## Ge(100)-(2×1):Cl with one Cl on each dimer atom, etch step (*Ge)2(*GeCl)GeCl + H(g) → (*Ge)2GeHCl + *GeCl• (H• breaking the Ge-Ge dimer bond), simulation cell with a 1.28 nm² cross-section parallel to the surface
RPBE//r2SCAN+rVV10 results
remark: not checked against measurements
reaction energy referenced to the separated reactants: -1.15 eV

## AlN(0001) with θ(NH2) = 0.75 and θ(NH3) = 0.25 per top-layer Al atom, reaction NH2* + aniline → NHPh* + NH3, cell footprint 1.00 nm²
r2SCAN+rVV10 results
remark: not checked against measurements; other bonds change too; the polar slab has an unscreened field
net reaction energy with reactants and products at infinite separation: 0.35 eV
reaction energy for desorption of the gaseous product: 0.34 eV

## surface reaction CH3NH2_ads → CH3_ads + NH2_ads at the Al-terminated (001) surface of θ-CuAl2
RPBE//rev-vdW-DF2 results
remark: not checked against measurements
surface reaction energy ΔE, each adsorbate in its own cell: -0.95 eV

## bare C54-TiSi2(001) slab, reaction MoCl5 → MoCl4* + Cl* at a full inhibitor layer of acetic acid (bound by AcOH → C2H3O2* + H*; 3.2 per nm²), cell footprint 1.57 nm²
optB88-vdW//r2SCAN+rVV10 results
remark: not checked against measurements; other bonds change too; the slab has a lower form
E(adsorbed products) − E(separated reactants): -3.00 eV

## the reaction AlBrCl2* → AlBrCl* + Cl* on Al/Sc-terminated Al3Sc(111)
RPBE//rev-vdW-DF2 results
remark: this method puts whole depositions too far uphill
surface reaction energy ΔE, each adsorbate in its own cell: -0.13 eV

## NiAl(110) with 1.1 Cl per nm² on its terrace, etch step *NiCl + *Cl → NiCl2(g) (the Ni is an adatom, and takes Cl from the terrace), 0.92 nm² cell
rev-vdW-DF2//r2SCAN+rVV10 results
remark: not checked against measurements
ΔE_rxn with the product adsorbed in its lowest-energy form found: -0.14 eV

## β-Si3N4(0001) with 6.0 NH2 and 6.0 NH per nm², etch step (*N)2(*NH)Si(SH) + HF(g) + H2O(g) → (*N)2(*NH)SiF + H2O(g) + H2S(g) (HF replacing SH, with H2O as the proton's relay), 1.50 nm² cell
RPBE//r2SCAN+rVV10 results
remark: not checked against measurements
reaction energy ΔEr (free reactants → free products): -1.10 eV
adsorbed product complex energy with respect to the isolated reactants: -1.05 eV
desorption energy E_des of both gas-phase products: -0.05 eV

## elementary step SiClN(C(CH3)(NCH3))(CH3)* → SiCl* + Me-amd* on CsCl-structured RuSi(110) with mixed Ru/Si termination, Me-amd: N,N'-dimethylacetamidinate
r2SCAN+rVV10//rev-vdW-DF2 results
remark: not checked against measurements
surface reaction energy ΔE, each adsorbate in its own cell: 0.21 eV

## surface reaction Rh(C2H5)F5_ads → RhF5_ads + C2H5_ads over Rh(111)
optB88-vdW//rev-vdW-DF2 results
remark: this method puts whole depositions too far uphill
surface reaction energy ΔE, each adsorbate in its own cell: -0.34 eV

## cyclo[CH2CH2CH2CH2CH2CH]* → cyclo[CH2CH2CH2CH2CHCH]* + H* on Si-terminated tetragonal MoSi2(112)
RPBE//rev-vdW-DF2 results
remark: not checked against measurements
surface reaction energy ΔE, each adsorbate in its own cell: 0.36 eV

## Si(100)-(2×1), with one H on each dimer atom, reaction Si-H* + BuSH → Si-SBu* + H2 (BuSH = butanethiol), 1.18 nm² cell
HSE06-D3(BJ)//r2SCAN+rVV10 results
remark: not checked against measurements
E(adsorbed products) − E(separated reactants): -0.84 eV
net reaction energy with reactants and products at infinite separation: -0.82 eV

## a-MoO3 with 4.1 OH/nm² (Mo native oxide model), reaction MoO2(acac)2 → MoO2(acac)* + acac* (with further changes of bonds; MoO2(acac)2 = bis(acetylacetonato)dioxomolybdenum), cell footprint 1.46 nm²
ωB97M-V//r2SCAN+rVV10 results
remark: not checked against measurements; one patch of a glass that a learned potential made
E(adsorbed products) − E(separated reactants): -1.14 eV

## dissociation of adsorbed SiCl2N(CH3)2 into SiClN(CH3)2* and Cl* on Si-terminated Mo3Si(110)
RPBE//rev-vdW-DF2 results
remark: not checked against measurements
surface reaction energy ΔE, each adsorbate in its own cell: 0.02 eV

## amorphous TiO2 with 4.1 OH per nm², reaction Ru(tmm)(CO)3 → Ru(tmm)(CO)2* + CO (Ru(tmm)(CO)3 = tricarbonyl(trimethylenemethane)ruthenium) at a full inhibitor layer of acetylacetone (enol) (bound by Hacac + OH* → C5H7O2* + H2O; 2.0 per nm²), less one molecule per cell,, 1.46 nm² cell
HSE06-D3(BJ)//r2SCAN+rVV10 results
remark: not checked against measurements; one patch of a glass that a learned potential made
E(adsorbed products) − E(separated reactants): 0.27 eV
net reaction energy with reactants and products at infinite separation: 0.58 eV

## bond scission of adsorbed CH2NH that gives CH2* and NH* on the Al-terminated (110) surface of Al3Ti
r2SCAN+rVV10//rev-vdW-DF2 results
remark: not checked against measurements
surface reaction energy ΔE, each adsorbate in its own cell: -1.20 eV

## Rh(CH2CHCH2)3* fragmentation step giving Rh(CH2CHCH2)2* + CH2CHCH2* on a RhAl(110) slab with an Al/Rh mixed termination
r2SCAN+rVV10//rev-vdW-DF2 results
remark: this method puts whole depositions too far uphill
surface reaction energy ΔE, each adsorbate in its own cell: -2.65 eV

## Cu2O(100) with bridging OH at an areal density of 5.6/nm², standing in for copper's native oxide, reaction O-[C6H11]* + Hf(NMe2)4 → O-Hf(NMe2)3* + [C6H11]NMe2 (Hf(NMe2)4 = tetrakis(dimethylamido)hafnium) at a full inhibitor layer of 3-hexyne (bound by hexyne + H* → C6H11*; 2.8 per nm²), less one molecule per cell,, cell footprint 1.43 nm²
HSE06-D3(BJ)//r2SCAN+rVV10 results
remark: not checked against measurements
E(adsorbed products) − E(separated reactants): 0.92 eV

## F-transfer step from adsorbed RuF4 to the Ru(0001) surface, RuF4* → RuF3* + F*
rev-vdW-DF2 results
remark: this method puts whole depositions too far uphill
surface reaction energy ΔE, each adsorbate in its own cell: -0.51 eV

## surface reaction CH3C(CH)OH_ads → CH3C(CH)O_ads + H_ads on single-crystal Mo(110)
optB88-vdW//rev-vdW-DF2 results
remark: not checked against measurements
surface reaction energy ΔE, each adsorbate in its own cell: -1.03 eV

## NH3* dissociation to NH2* and H* on Ir(111) with 1.9 preadsorbed methylcyclopentadienyl groups per nm², 1.61 nm² of surface per periodic cell
r2SCAN+rVV10//rev-vdW-DF2 results
remark: not checked against measurements
surface reaction energy ΔE, each adsorbate in its own cell: 0.13 eV

## non-crystalline SiO2 with an areal fluorine density of 4.1 atoms nm⁻², reaction BuSH → SBu* + H* (by S-H scission, opening one of the surface's Si-O bonds; BuSH = butanethiol), cell footprint 1.45 nm²
optB88-vdW//r2SCAN+rVV10 results
remark: not checked against measurements; one patch of a glass that a learned potential made; the slab has a lower form
E(adsorbed products) − E(separated reactants): -0.35 eV

## reaction CHNH2* → CNH2* + H* on Si-terminated ZrSi2(021) (axes c < a < b)
r2SCAN+rVV10//rev-vdW-DF2 results
remark: not checked against measurements
surface reaction energy ΔE, each adsorbate in its own cell: 0.34 eV

## the reaction NH* → H* + N* on N/Ti-terminated TiN(100)
RPBE//rev-vdW-DF2 results
remark: not checked against measurements
surface reaction energy ΔE, each adsorbate in its own cell: 1.73 eV

## W native oxide, modeled as a-WO3 with 4.1 OH/nm², reaction Ru(cymene)(chd) → Ru(cymene)* + chd (Ru(cymene)(chd) = (1,3-cyclohexadiene)(p-cymene)ruthenium), cell footprint 1.46 nm²
optB88-vdW//r2SCAN+rVV10 results
remark: not checked against measurements; one patch of a glass that a learned potential made
net reaction energy with reactants and products at infinite separation: -0.02 eV

## the reaction CH2CC* → CHCC* + H* on Si-terminated IrSi(011) (axes b < a < c)
RPBE//rev-vdW-DF2 results
remark: not checked against measurements
surface reaction energy ΔE, each adsorbate in its own cell: 0.83 eV

## CNH2(ads) → CNH(ads) + H(ads) on Al-terminated γ-TiAl(110)
rev-vdW-DF2 results
remark: not checked against measurements
surface reaction energy ΔE, each adsorbate in its own cell: -0.36 eV

## splitting of surface-bound Mo(NH)Cl3 into surface-bound Mo(NH)Cl2 and one chlorine adatom on the (001) face of beta-Mo2N terminated by molybdenum and nitrogen
RPBE//rev-vdW-DF2 results
remark: this method puts whole depositions too far uphill; the program warned about an electronic state
surface reaction energy ΔE, each adsorbate in its own cell: 0.20 eV

## bare bixbyite Y2O3(111) slab, etch step Cl2(g) → Cl (on 1 O) + Cl (on 3 Y) (Cl2 breaking its Cl-Cl bond), computational cell spanning 1.94 nm² in the surface plane
r2SCAN+rVV10 results
remark: not checked against measurements
ΔE_rxn from isolated reactants to product: -2.41 eV

## CH3N(a) → CH3(a) + N(a) step on an ε-TaN(10-11) slab terminated by N
RPBE//rev-vdW-DF2 results
remark: not checked against measurements
surface reaction energy ΔE, each adsorbate in its own cell: -0.34 eV

## reaction Ru(Me-amd)2(CO)* → Ru(Me-amd)2* + CO* on Al-terminated RuAl(100), Me-amd: N,N'-dimethylacetamidinate
rev-vdW-DF2 results
remark: this method puts whole depositions too far uphill
surface reaction energy ΔE, each adsorbate in its own cell: 1.56 eV

## amorphous Al2O3 with 7.2 OH per nm², reaction O-H* + MoCl5 → O-MoCl4* + HCl at a full inhibitor layer of butyltrihydroxysilane (bound by Si(nBu)(OH)3 + OH* → SiC4H11O3* + H2O; 3.6 per nm²), less one molecule per cell,, 1.11 nm² cell
r2SCAN+rVV10 results
remark: not checked against measurements; a product has no bond to the surface, and might desorb; one patch of a glass that a learned potential made; the reference layer relaxed to a lower form; the slab has a lower form
E(adsorbed products) − E(separated reactants): -1.50 eV

## surface reaction AlH2Cl_ads → AlH2_ads + Cl_ads on single-crystal Cu(111)
RPBE//rev-vdW-DF2 results
remark: this method puts whole depositions too far uphill
surface reaction energy ΔE, each adsorbate in its own cell: 0.69 eV